{"compound": "Rh7Ru5", "space_group": "Cmmm", "method": "RPBE", "remark": "−0.91 eV on another face", "ΔE_CO* − ΔE_COOH* calculated with RPBE [eV]": -0.56}